Computed values

Calculations on an O atom (bonded to 2 Ga and 1 Zn; 3.82 Å from the defect) at an O vacancy holding two H (charge +2; as one H on metal and a hydroxyl; the missing O was bonded to 2 In, 1 Ga and 1 Zn; nearest metals Zn at 2.0 Å, Ga at 2.1 Å, In at 2.5 Å, In at 2.9 Å and Ga at 3.2 Å) in a-InGaZnO (In:Ga:Zn = 1:2:1) with HSE06 on r2SCAN geometries (remark: such values missed their lab check; a learned potential made the glass) yield a quadrupole coupling C_Q of ¹⁷O of 5.28 MHz. Calculations on the initial uptake of (2,4-dimethylpentadienyl)(ethylcyclopentadienyl)ruthenium with no inhibitor on bare ruthenium(0001) versus amorphous TiO2, OH coverage 4.1 nm⁻² (p_precursor = 10 Pa) with transition-state theory on r2SCAN+rVV10 (no better than guessing on published processes) (remark: this method missed its lab check on sticking probabilities; first steps on ideal surfaces, not a film's selectivity; one patch of a glass that a learned potential made; this approach missed its lab check on selectivity; uptake on Ru(0001) may be too high; uptake on TiO2 may be too low) yield a log10 of the uptake rate on Ru(0001) over that on TiO2 (250 °C) of 5.1 and a log10 of the uptake rate on Ru(0001) over that on TiO2 (350 °C) of 4.2. Calculations on the As–As complex (As_Si–As_Si) in α-quartz O2Si (charge +1, spin 1/2, about C1 symmetry, nucleus: O with 1 Si at 1.65 Å and 1 As at 1.78 Å, 1.78 Å from the atom with the most spin) with PBEsol on HSE06 geometries (remark: this charge is never the stable one) yield an isotropic ¹⁷O hyperfine coupling a of -55.0 MHz, an axial ¹⁷O hyperfine coupling b (A∥ = a + 2b) of -38.0 MHz, a quadrupole coupling eQVzz/h of ¹⁷O of -6.01 MHz and a net spin on the atom (in its Voronoi cell) of 0.218 electrons. With ωB97M-V//ωB97X-D3(BJ), we obtain for non-resonant production of the fragment ion pair Ag⁺ + OH⁻ by electron impact on gaseous Ag(OH) (remark: not checked against measurements) a thermochemical threshold energy at 0 K of 8.01 eV. With ωB97M(2)//PBE0-D3(BJ), we obtain for the gas-phase reaction Sr(acnac)2 → Sr(acnac) + acnac (acnac: 4-methylamino-3-penten-2-onato) (remark: not checked against measurements) a bond dissociation enthalpy at 298 K of 434.2 kJ/mol. Calculations on an O atom (bonded to 2 In and 2 Zn at 1.98 to 2.34 Å) in a-InGaZnO (In:Ga:Zn = 3:1:2) (non-defective cell, melt-quench realization 4) with r2SCAN with semicore states (remark: such values missed their lab check; a learned potential made the glass) yield a quadrupole coupling C_Q of ¹⁷O of -3.20 MHz. With a mean-field microkinetic model on r2SCAN+rVV10//rev-vdW-DF2 (worse than guessing on published processes), we obtain for thermal ALD of RhSi on Si-terminated MnP-type RhSi(011) (b < a < c) using RhCl3 followed by SiCl4 and then H2 (doses: 10 Pa for 2 s then 100 Pa for 10 s then 100 Pa for 10 s, with 5 s purges) (remark: this model missed its lab check; growth from the precursor alone may be false; saturation is unsure, as dense layers rebuild the surface; no growth of RhSi; that may be false, as this functional puts deposition too far uphill; not yet steady) a net Rh growth per cycle (100 °C) of 0.056 atoms/nm² and a net Si growth per cycle (100 °C) of 0.00 atoms/nm². With DFT-HSE06, we obtain for La migration by the interstitial mechanism in diamond cubic Si [Fd-3m] (path: the lowest for long-range travel, charge +3) (remark: a change of spin could lower the barrier; the same calculation in r2SCAN missed its lab check) a lowest principal value of the saddle's elastic dipole less the ground state's orientation average (positive if it expands the crystal) of -5.3 eV, a middle principal value of the saddle's elastic dipole less the ground state's orientation average (positive if it expands the crystal) of -5.0 eV and a highest principal value of the saddle's elastic dipole less the ground state's orientation average (positive if it expands the crystal) of 10.4 eV. Calculations on gaseous GaH2(NEtMe) (name: (ethylmethylamido)dihydridogallium) with r2SCAN-D4//ωB97X-D3(BJ) (remark: not checked against measurements) yield an adiabatic ionization energy of 7.59 eV. With LAK on r2SCAN geometries, we obtain for InAs (F-43m) with Be on 3.7% of the In sites (6.6×10²⁰ cm⁻³) (periodic array of neutral dopants, at the undoped r2SCAN+rVV10 lattice, no spin-orbit coupling) (remark: not checked against measurements) a Fermi level below the valence band edge of 0.186 eV and a Fermi level below the conduction band edge of 0.797 eV. Calculations on the aqueous cleavage of the Si-O bond of Si(OSiH3)2(CH3)-OSiH3 (a cluster model of a low-k organosilicate) by water (helped by NH4⁺) (associative attack at 1 molar etchant, with 3 more water molecules included explicitly) with LC-ωPBE-D3(BJ)/SMD//B3LYP-D4 (remark: this method missed its lab check; in ωB97M-V/SMD it lies below a neighboring minimum, so is no barrier from that side) yield a Gibbs energy of the second transition state relative to the separated reactants (Si-O breaks and H transfer, 25 °C) of 101.0 kJ/mol. With DFT-r2SCAN, we obtain for an O atom (bonded to 1 In and 2 Ga; 3.32 Å from the defect) at an O vacancy (charge +2; the missing O was bonded to 1 In and 2 Ga; nearest metals Ga at 2.0 Å, In at 2.4 Å, Ga at 2.5 Å, Ga at 3.4 Å and Ga at 3.7 Å) in amorphous ternary oxide containing indium and gallium in a mole ratio of 1 to 5 (remark: such values missed their lab check; a learned potential made the glass; the structure isn't a minimum in HSE06; includes a lasting rearrangement of the glass) a quadrupole coupling C_Q of ¹⁷O of 5.06 MHz and a field-gradient asymmetry η of 0.76.